| compound | space group | system | functional | remark | result | lab value |
|---|---|---|---|---|---|---|
| VCuTe2 | P21/m | - | HSE06 | - | net spin moment 0.50 μ_B/atom | - |
| Pd4CuAgSn2 | P4/nmm | at 8 GPa | TM | - | D(E) averaged from about 0.4 eV below to about 0.4 eV above E_F 0.385 states/eV per atom | - |
| In2Ga2As3Sb | Fmm2 | - | SevenNet-0 (machine-learned potential) | - | Debye characteristic temperature from elastic data 205.2 K | - |
| TiSe2 | P63mc | - | r2SCAN+D3(BJ) | - | D(E) averaged from about 0.2 eV below to about 0.2 eV above E_F 0.258 states/eV per atom | - |
| Ni4AgCu | Amm2 | - | PET-OMat-S (machine-learned potential) | - | lowest Γ-point phonon frequency excluding acoustic modes (imaginary reported as negative) 117.3 cm^-1 | - |
| TaV2C2 | R-3m | +1.6% biaxial strain in the (11-20) plane | PET-MAD-S 1.6 (machine-learned potential) | - | atomic volume 11.3 Å^3/atom | - |
| Y3Sc3RhPbSi | P-6 | under biaxial strain of -1.2% in the (0001) plane | vdW-DF3-opt2 | doubtful: the average over energy may be far from the value at the Fermi level itself, and can even change the other way | D(E) averaged from about 0.2 eV below to about 0.2 eV above E_F 1.033 states/eV per atom | - |
| Fe5Ga3 | Cmmm | - | LDA | - | net spin moment 0.95 μ_B/atom | - |
| Y3Sc3In2N8 | P2/m | - | PBEsol | - | atomic volume 12.7 Å^3/atom | - |
| C6H4Br2S | P21/c | at 0.5 GPa | HSE06+D3 | - | computed lowest direct bandgap 3.590 eV; reciprocal of the direction-averaged inverse hole effective mass 2.359 m_0 | - |
| CuAgP2O4 | P1 | - | evGW0@PBEsol | - | computed band gap E_g 4.45 eV | - |
| CuS2 | R-3m | - | r2SCAN+rVV10 | - | D(E) averaged from about 0.2 eV below to about 0.2 eV above E_F 0.594 states/eV per atom; average electron speed at the Fermi level 5.372 10⁵ m/s | - |
| CsIF2 | P63/mmc | - | PBEsol | without LO-TO splitting | maximum zone-center phonon frequency (no LO-TO splitting) 463 cm^-1 | - |
| Co2B | I4/mcm | at 7.5 GPa | r²SCAN | - | net spin moment 0.87 μ_B/atom | Co2B (Al2Cu type, I4/mcm) at ambient pressure: saturation moment per atom 0.507 μB (bulk magnetic measurements) |
| HfSn3S4Se2Te2 | Cm | -2.4% biaxial strain in the (001) plane | LDA | - | computed band gap E_g 0.00 eV | - |
| In2Al2SbAs3 | P3m1 | - | GAM | - | elastic constant C44 23.94 GPa; isotropic Poisson ratio (VRH) 0.238; Vickers hardness H_V from an empirical formula 4.300 GPa; longitudinal wave velocity of the polycrystalline aggregate 4.295 km s⁻¹; shear sound speed (polycrystalline) 2.519 km s⁻¹; Debye characteristic temperature from elastic data 270.2 K | - |